| Crystal | Symmetry | System | experimental value | Method | Remark | Result |
|---|---|---|---|---|---|---|
| Ba₂ZrNbO₆ | P4/mmm | -1.6% biaxial strain in the (100) plane | - | DFT (PBEsol) | - | c 8.134 angstrom; ρ 6.701 g/cm^3; average distance from each atom to its closest neighbor 2.194 angstrom; minimum first-shell distance around Zr 2.029 angstrom; maximum first-shell bond length around zirconium 2.082 angstrom; strain along the (100) plane normal 0.961 % |
| KInClBr | P4mm | -1% biaxial strain in the (100) plane | - | DFT (PBEsol) | - | c 7.616 angstrom; ρ 4.064 g/cm^3; average distance from each atom to its closest neighbor 3.237 angstrom; minimum first-shell distance around In 3.299 angstrom; maximum first-shell bond length around indium 3.970 angstrom; strain along the (100) plane normal 0.636 % |
| TiSi₄C₅ | R3m | -1.2% biaxial strain in the (11-20) plane | - | DFT (PBE) | - | c 38.48 angstrom; ρ 3.382 g/cm^3; average distance from each atom to its closest neighbor 1.894 angstrom; minimum first-shell distance around Ti 1.974 angstrom; maximum first-shell bond length around titanium 2.054 angstrom; strain along the (11-20) plane normal 0.549 % |
| Ti₅Co₁₁ | P4mm | +1.6% biaxial strain in the (100) plane | - | DFT (PBEsol) | - | c 14.23 angstrom; ρ 7.914 g/cm^3; average distance from each atom to its closest neighbor 2.445 angstrom; minimum first-shell distance around Ti 2.373 angstrom; maximum first-shell bond length around titanium 2.863 angstrom; strain along the (100) plane normal -1.963 % |
| Fe₂Co₃Ag₃ | P4mm | +1.2% uniaxial strain along [100] | - | DFT (PBE) | - | c 7.229 angstrom; ρ 9.114 g/cm^3; average distance from each atom to its closest neighbor 2.535 angstrom; minimum first-shell distance around Co 2.398 angstrom; maximum first-shell bond length around cobalt 2.777 angstrom; ⟨ε⊥⟩ -0.470 % |
| H2O | P42nm | +2.4% uniaxial strain along [001] | unstrained H2O (ice, P63/mmc): density 917 kg/m³ (273 K) | r²SCAN+D3(BJ) | - | c 3.233 angstrom; ρ 1.680 g/cm^3; average distance from each atom to its closest neighbor 0.984 angstrom; minimum first-shell distance around H 0.984 angstrom; maximum first-shell bond length around hydrogen 0.984 angstrom; ⟨ε⊥⟩ -0.921 % |
| Cr₅Te₈ | P-3m1 | +2% biaxial strain in the (0001) plane | - | DFT (PBE) | doubtful | c 6.042 angstrom; maximum first-shell bond length around chromium 3.021 angstrom; strain along the (0001) plane normal -2.125 % |
| MgCdSn₂O₆ | R3 | +0.75% biaxial strain in the (10-10) plane | - | DFT (PBEsol) | - | c 14.54 angstrom; ρ 6.376 g/cm^3; average distance from each atom to its closest neighbor 2.074 angstrom; minimum first-shell distance around Sn 2.049 angstrom; maximum first-shell bond length around tin 2.138 angstrom; strain along the (10-10) plane normal -0.589 % |
| NaMg₂As₂ | R-3m | - | - | rev-vdW-DF2 | doubtful | c 20.24 angstrom |
| Si₂CGe | P3m1 | -2% biaxial strain in the (10-10) plane | - | DFT (PBE) | - | c 5.860 angstrom; ρ 3.842 g/cm^3; average distance from each atom to its closest neighbor 2.031 angstrom; minimum first-shell distance around Si 1.902 angstrom; maximum first-shell bond length around silicon 2.092 angstrom; strain along the (10-10) plane normal 1.846 % |
| TlInN₂ | P3m1 | +1% biaxial strain in the (10-10) plane | - | DFT (PBEsol) | - | c 11.78 angstrom; ρ 8.749 g/cm^3; average distance from each atom to its closest neighbor 2.190 angstrom; minimum first-shell distance around N 2.165 angstrom; maximum first-shell bond length around nitrogen 2.266 angstrom; strain along the (10-10) plane normal -0.950 % |
| Pt₂GeSi | P4/mmm | at 2 GPa | - | DFT (PBE) | doubtful | c 6.940 angstrom; maximum first-shell bond length around platinum 2.999 angstrom |